First-principles data

With PBEsol, we obtain for the band of the scissor of CH2 bonded to C and N (mixed with the antisymmetric deformation of CH3 bonded to N; the higher in wavenumber of 2 such; one mode per cell) at the reacting site before the step O-H* + O-Hf(NEtMe)3* → (O)2Hf(NEtMe)2* + HNEtMe (earlier: Hf(NEtMe)4 binds at O-H and loses NEtMe as HNEtMe) on amorphous SiO2 with 4.1 OH/nm² (1.5 nm² cell) (remark: not checked against measurements; one small patch, and a learned potential made the glass; rough, from few k-points) an in-plane infrared intensity Ix + Iy per cell of 4.4 km/mol.
With rev-vdW-DF2, we obtain for the band of the bend of OH bonded to Si (3 modes per cell) at the reacting site before the step O-H* + HfCl4 → O-HfCl3* + HCl on (2×1)-reconstructed Si(100) surface with each dimer capped by one OH and one H and all OH on the same side of the row (1.2 nm² cell) (remark: not checked against measurements) a per-cell infrared absorption intensity for light polarized normal to the surface of 85 km/mol.